otherwise H-covered GaN(0001), reaction SiH4(g) + NH2* → NH(SiH3)* + H2(g) (exchange with a surface group; the two bonds swap partners) at a surface Ga atom, H on three top atoms in four, a neighbouring Ga bears H, 1.05 nm² cell
functional: r2SCAN+rVV10
remark: the surface rearranged as it relaxed
zero-point correction to the adsorption energy before reaction: 0.05 eV
zero-point correction to the reaction energy (from the separated reactants to the separated products): -0.19 eV

Ge(100)-(2×1) slab fully Cl-capped at the dimers, one Cl per dimer atom, etch step H(g) → H (on its neighbour Ge), with the surface's Ge-Ge parted (the first reaction of H• near the Ge-Ge back bond of (*Ge)2(*GeCl)GeCl), periodic surface cell, 1.28 nm² in area
functional: r2SCAN+rVV10
zero-point correction to the adsorption energy before reaction: 0.03 eV
zero-point correction to the reaction energy (from the separated reactants to the product): 0.18 eV

α-cristobalite SiO2(101) with 4.9 single silanols per nm², reaction O-SiH(NMe2)2* + NH2 → O-Si(NMe2)2* + NH3 (hydrogen abstraction by a radical; following O-H* + SiH(NMe2)3 → O-SiH(NMe2)2* + HNMe2; the grafted Si is bonded to one O of the surface), 1.63 nm² cell
functional: r2SCAN+rVV10
remark: no other adsorption site was searched
zero-point correction to the adsorption energy before reaction: 0.09 eV

Si(111) with one H on each top Si atom, etch step (*Si)GeCl3 + H(g) → *Si• + GeHCl3(g) (H• breaking the last Ge-Si back bond, from the Ge side), periodic surface cell, 1.15 nm² in area
functional: r2SCAN+rVV10
zero-point correction to the adsorption energy before reaction: 0.02 eV
zero-point correction to the reaction energy (from the separated reactants to the separated products): 0.19 eV

hydrogen-covered Si(001)-(2×1) surface, apart from the reaction site, with one gallium atom in the nearest equivalent top-layer site that has no bond to the reaction site, reaction B2H6(g) → BH3* + BH3(g) (dissociative adsorption) at the two atoms of one dimer (bare Si and bare Si), Ga site unoccupied by H, 2.36 nm² periodic cell
functional: r2SCAN+rVV10
zero-point correction to the adsorption energy before reaction: 0.03 eV
zero-point correction to the reaction energy (from the separated reactants to the separated products): -0.18 eV

(100)-(2×1) Si₀.₅Ge₀.₅ with one F on each dimer atom, etch step (*Ge)2SiF2 + F2(g) → (*Ge)SiF3 + *GeF (F2 breaking the Si-Ge back bond; once the site has reacted with 1 F2), four-coordinate silicon site, initial bond distances 1.58 and 1.59 Å to fluorine, 2.37 and 2.37 Å to germanium, 1.22 nm² cell
functional: r2SCAN+rVV10
remark: one random arrangement of the alloy
zero-point correction to the adsorption energy before reaction: 0.03 eV
zero-point correction to the reaction energy (from the separated reactants to the product): 0.07 eV

α-phase Al₂O₃(0001) surface after hydroxylation, with an areal density of bridging OH of 15.3 nm⁻², reaction O-MoF5* + H2O → O-MoF4(OH)* + HF (co-reactant's ligand exchange; following O-H* + MoF6 → O-MoF5* + HF; the grafted Mo is bonded to one O of the surface), slab model with a 1.37 nm² lateral cell
functional: r2SCAN+rVV10
zero-point correction to the adsorption energy before reaction: 0.09 eV

hydroxylated monoclinic-phase ZrO₂ (1̄11), bridging OH site density 4.5 per nm², reaction O-H* + ZrCp(NMe2)3 → O-Zr(NMe2)3* + CpH (first ligand exchange), slab model with a 1.33 nm² lateral cell
functional: r2SCAN+rVV10
remark: a more strongly bound state lies off this path
zero-point correction to the adsorption energy before reaction: 0.02 eV

hydrogen-passivated silicon (001) 2×1 surface with one buried P atom just under the reaction site, reaction SiCl2(g) + H* → SiHCl2* (insertion in a surface bond) at a surface Si atom, slab model with a 2.36 nm² lateral cell
functional: r2SCAN+rVV10
zero-point correction to the adsorption energy before reaction: 0.01 eV

β-Si₃N₄ (0001) slab with 6.0 surface NH₂ and 6.0 surface NH per square nanometer, etch step (*N)SiF3 + NH3(g) → *NH + SiF3(NH2)(g) (NH3 breaking the last Si-N back bond; once the site has reacted with 2 HF), periodic surface cell, 1.50 nm² in area
functional: r2SCAN+rVV10
zero-point correction to the adsorption energy before reaction: 0.09 eV
zero-point correction to the reaction energy (from the separated reactants to the separated products): 0.03 eV

amorphous InGaZnO₄ with a surface OH concentration of 6.9 per nm², reaction O-Hf(NMe2)3* + H2O → O-Hf(NMe2)2(OH)* + HNMe2 (co-reactant's ligand exchange; following O-H* + Hf(NMe2)4 → O-Hf(NMe2)3* + HNMe2; the grafted Hf is bonded to one O and one OH of the surface), slab model with a 1.16 nm² lateral cell
functional: r2SCAN+rVV10
remark: one patch of a glass that a learned potential made
zero-point correction to the adsorption energy before reaction: 0.12 eV

fluorinated β-Ga₂O₃(010) with 11.6 F/nm², ligand transfer F* + Al(CH3)3 → CH3* + AlF(CH3)2, which hands CH3 to a top Ga atom (originally bonded to 3 F and 2 O), periodic surface cell, 1.37 nm² in area
functional: r2SCAN+rVV10
remark: a ligand has nearly transferred in the adsorbed state; the surface is metastable, as it has a lower form
zero-point correction to the adsorption energy before reaction: 0.02 eV

aminated monoclinic HfO₂(001) with 3.8 nm⁻² of bridging NH₂ and 3.8 nm⁻² of bridging OH, etch step *Hf + *NH2 + HCl(g) → *Hf-Cl + NH3(g) (HCl turning NH2 into NH3), periodic surface cell, 1.06 nm² in area
functional: r2SCAN+rVV10
remark: the surface is metastable, as it has a lower form
zero-point correction to the adsorption energy before reaction: 0.06 eV
zero-point correction to the reaction energy (from the separated reactants to the separated products): 0.04 eV

adsorbate-free GaAs(111)A in its (2×2) phase, reaction In(CH3)3(g) → In(CH3)2* + CH3* (dissociative adsorption; In(CH3)2 goes to the As atom and CH3 to the Ga atom) at two bonded surface atoms (bare Ga and bare As), slab model with a 1.66 nm² lateral cell
functional: r2SCAN+rVV10
zero-point correction to the adsorption energy before reaction: 0.02 eV
zero-point correction to the reaction energy (from the separated reactants to the product): 0.07 eV

4H-SiC(0001), with one H on each top Si atom, reaction Si-H* + MoO2Cl2 → Si-MoO2Cl* + HCl (ligand exchange on a hydrogen-ended surface), slab model with a 0.98 nm² lateral cell
functional: r2SCAN+rVV10
remark: on the hexagonally stacked one of this polytype's two terraces
zero-point correction to the adsorption energy before reaction: 0.01 eV

pristine W(110) surface, etch step HBr(g) → Br (on 3 W) + H (on 3 W) (HBr breaking its H-Br bond), periodic surface cell, 1.13 nm² in area
functional: r2SCAN+rVV10
zero-point correction to the adsorption energy before reaction: 0.03 eV
zero-point correction to the reaction energy (from the separated reactants to the product): 0.04 eV

(110)-oriented MgF₂ surface, ligand transfer F* + BCl3 → Cl* + BFCl2, which hands Cl to a top Mg atom (originally bonded to 5 F), periodic surface cell, 1.58 nm² in area
functional: r2SCAN+rVV10
zero-point correction to the adsorption energy before reaction: 0.03 eV

hydroxylated (0001) surface of wurtzite-type ZnO, bearing 5.6 bridging OH groups per square nanometre, reaction O-H* + HfCl4 → O-HfCl3* + HCl (first ligand exchange), slab model with a 1.08 nm² lateral cell
functional: r2SCAN+rVV10
remark: a more strongly bound state lies off this path; the polar slab has an unscreened field
zero-point correction to the adsorption energy before reaction: 0.06 eV

pristine anatase TiO₂(101), ligand transfer O* + SF4 → O-SF3* + F*, which hands F to a top Ti atom (originally bonded to 5 O), periodic surface cell, 1.55 nm² in area
functional: r2SCAN+rVV10
remark: a ligand has nearly transferred in the adsorbed state
zero-point correction to the adsorption energy before reaction: 0.01 eV

hydroxylated bixbyite In₂O₃(111) with 3.4×10¹⁴ cm⁻² bridging OH groups, reaction O-H* + In(NMe2)3 → O-In(NMe2)2* + HNMe2 (first ligand exchange), slab model with a 1.78 nm² lateral cell
functional: r2SCAN+rVV10
zero-point correction to the adsorption energy before reaction: 0.01 eV

bare MgO(100), ligand transfer O* + SOCl2 → O-SOCl* + Cl*, which hands Cl to a top Mg atom (originally bonded to 5 O), 1.41 nm² cell
functional: r2SCAN+rVV10
zero-point correction to the adsorption energy before reaction: 0.04 eV

α-AlF3(01-12) at its sixfold site, ligand transfer F* + Zn(CH3)2 → CH3* + ZnF(CH3), which hands CH3 to a top Al atom (originally bonded to 6 F), 1.92 nm² cell
functional: r2SCAN+rVV10
zero-point correction to the adsorption energy before reaction: 0.08 eV
zero-point correction to the reaction energy (from the separated reactants to the separated products): 0.00 eV

clean (010) facet of α-MoO₃, ligand transfer O* + PCl3 → O-PCl2* + Cl*, which hands Cl to a top Mo atom (originally bonded to 6 O), periodic surface cell, 1.29 nm² in area
functional: r2SCAN+rVV10
remark: an electron probably moves on adsorption; the adsorbed molecule has all but reacted; the slab may be too thin; the surface has already gained unpaired spins
zero-point correction to the adsorption energy before reaction: 0.05 eV